Simulation summary

OFR2 run on Pd₅Ag₂Au (space group #65) finished: calculated energy band gap = 0.00 eV
HSE run on LaIrSn₃, thin film exposing the (100) face, about 10 Å thick (on the ordered crystal's own axes) finished: calculated energy band gap = 0.00 eV
HISS run on Au₆CuIn₂(001) slab (space group #136), 6.0 Å film finished: calculated energy band gap = 0.00 eV
HISS run on CaSc₄Zn₅ (space group #123) finished: calculated energy band gap = 0.00 eV
HSE12s run on PtPd₅Ag₄(110) slab (space group #123), 3.9 Å film finished: calculated energy band gap = 0.00 eV
HISS run on Ni₃Ge(100) slab (space group #139), 3.6 Å film finished: calculated energy band gap = 0.00 eV
HSE run on ScCuSnSe2Te (space group Cmcm), (110) surface, 11.3 Å film finished: calculated energy band gap = 1.34 eV
DFT-LDA run on WRh2Al (space group P4/mmm) finished: calculated energy band gap = 0.00 eV
HSE run on Au₂GaSn₂(110) slab (space group #36), 8.1 Å film finished: calculated energy band gap = 0.00 eV
r2SCAN+rVV10 run on V₄FeGe₃(100) slab (space group #140), 9.4 Å film (remark: doubtful) finished: calculated energy band gap = 0.00 eV
HISS run on Y₂Ni₂Sn, thin film exposing the (010) face, about 11 Å thick finished: calculated energy band gap = 0.00 eV
GGA-PBEsol run on Sc₄Pt₂Ag(10-11) slab (space group #166), 3.9 Å film finished: calculated energy band gap = 0.00 eV
M08-SO run on InGa₅Te₃Se₃ (space group #8) finished: calculated energy band gap = 3.33 eV
vdW-DF2 run on Sr₃Mg₂Au₃Sn(010) slab (space group #38), 13.5 Å film finished: calculated energy band gap = 0.00 eV
HSE run on Fr₂PtH₂(100) slab (space group #139), 8.8 Å film finished: calculated energy band gap = 1.02 eV
r²SCAN run on VW₂Si₆(110) slab (space group #139), 9.0 Å film finished: calculated energy band gap = 0.00 eV